DFT results

DD-PBE0 on HSE06 geometries gives the nitrogen-nitrogen pair (N$_{\mathrm{C}}$–N$_{\mathrm{i}}$) in 4H-SiC (4H polytype, charge +1, spin 1/2, on the quasi-cubic site of C, about Cs symmetry, nucleus: C with 4 Si at 1.86 to 1.89 Å, 2.83 Å from the atom with the most spin, mean of 2 alike) an isotropic HFCC for ¹³C of 14.1 MHz, an axial component b of the carbon-13 hyperfine tensor (A∥ = a + 2b) of 2.77 MHz and a Voronoi atomic spin population ρ of 0.025 electrons.